When SrIrCuO5 (C2/c) is calculated with DFT-PBEsol (remark: doubtful), the formation enthalpy is -1.30 eV per atom.
When Cd3Hg3SeTe5 (Cm) is calculated with PBEsol+D3(BJ) (remark: doubtful: it includes the strain energy of another functional's geometry), the formation enthalpy is -0.17 eV per atom.
When CuBSTe (I212121) is calculated with r2SCAN+D3(BJ) (remark: doubtful: it includes the strain energy of another functional's geometry), the formation enthalpy is -0.12 eV per atom.
We ran PET-OMat-S (machine-learned potential) on Zr3TiN (C2/m) and found that its formation enthalpy is -0.71 eV per atom.
When MgPtCuIn (F-43m) is calculated with DFT-r2SCAN, the formation enthalpy is -0.46 eV per atom.
We ran DFT-HSE06 on Y2Mo2Ge2C (C2/m) (remark: doubtful: it includes the strain energy of another functional's geometry) and found that its formation enthalpy is -0.65 eV per atom.
When Nb3Al2C (P4132) is calculated with OFR2 (remark: doubtful: it includes the strain energy of another functional's geometry), the formation enthalpy is -0.55 eV per atom.
When Co3Pt4Cu (P4/mmm) is calculated with r2SCAN+rVV10 (remark: doubtful: it includes the strain energy of another functional's geometry), the formation enthalpy is -0.16 eV per atom.
We ran DFT-r2SCAN on NbWGe4 (C2/m) and found that its formation enthalpy is -0.08 eV per atom.
When ScGeSe (P4/nmm) is calculated with DFT (LDA), the formation enthalpy is -1.17 eV per atom.
When Cu2ZrS3 (P21/m) is calculated with r2SCAN+D3(BJ)-ATM+SOC (remark: doubtful: it includes the strain energy of another functional's geometry), the formation enthalpy is -1.00 eV per atom.
We ran r2SCAN+D4 on KAsF6 (C2/m) and found that its formation enthalpy is -2.64 eV per atom.
As measured, Zr2Si (tetragonal, I4/mcm) has a formation enthalpy of -208.5 kJ/mol, or -0.7203 eV/atom. We ran DFT-HSE06 on Zr2Si (I4/mmm) (remark: doubtful: it includes the strain energy of another functional's geometry) and found that its formation enthalpy is -0.75 eV per atom.
We ran r2SCAN+rVV10 on ordered GaP0.5Sb0.5 (P3m1) and found that its formation enthalpy is -0.26 eV per atom.
We ran r2SCAN+SOC on CsK2Au2 (Cmc21) (remark: doubtful: it includes the strain energy of another functional's geometry) and found that its formation enthalpy is -0.24 eV per atom.
When Ti3FeN (Cmcm) is calculated with DFT-HSE06 (remark: doubtful: it includes the strain energy of another functional's geometry), the formation enthalpy is -0.72 eV per atom.
When ZnOsF6 (P3) is calculated with SOGGA, the formation enthalpy is -1.72 eV per atom.
When ordered Si0.75Ge0.25S (Cm) is calculated with SevenNet-l3i5 (machine-learned potential) (remark: doubtful: it includes the strain energy of another functional's geometry), the formation enthalpy is -0.37 eV per atom.
When HfGeO4 (Cmmm) is calculated with DFT-r2SCAN, the formation enthalpy is -2.80 eV per atom.
We ran OFR2 on Au3In5Sb (Imm2) (remark: doubtful: it includes the strain energy of another functional's geometry) and found that its formation enthalpy is -0.23 eV per atom.
When Ca2PbI6 (P-31m) is calculated with r2SCAN+D3(BJ), the formation enthalpy is -1.74 eV per atom.
We ran DFT-PBEsol on CaMg5ZnCu (Imm2) and found that its formation enthalpy is -0.07 eV per atom.
We ran DFT-r2SCAN on CoPtCuAl5 (P4mm) and found that its formation enthalpy is -0.44 eV per atom.
We ran DFT-PBEsol on Ba2Sr8Mg (C2/m) and found that its formation enthalpy is 0.02 eV per atom.
When Cu3NiAl4 (P4/mmm) is calculated with DFT-PBEsol, the formation enthalpy is -0.32 eV per atom.
We ran DFT-PBEsol on MoCS (Cmc21) and found that its formation enthalpy is 0.20 eV per atom.
We ran optB88-vdW on La9Ga4 (I4/m) (remark: doubtful: it includes the strain energy of another functional's geometry) and found that its formation enthalpy is -0.38 eV per atom.
We ran DFT (LDA) on Cu4I3Cl (P-43m) and found that its formation enthalpy is -0.32 eV per atom.
When Ta2Ti3Nb4 (Fmmm) is calculated with DFT-HSE06, the formation enthalpy is 0.09 eV per atom.
When Ca2Pd6Ga (C2/m) is calculated with PET-OMAD-S (machine-learned potential), the formation enthalpy is -0.62 eV per atom.
When BiSbSSe2 (Pm) is calculated with BEEF-vdW, the formation enthalpy is -0.33 eV per atom.
When ordered Mg0.75Zn0.25Se (P-43m) is calculated with DFT-r2SCAN, the formation enthalpy is -1.30 eV per atom.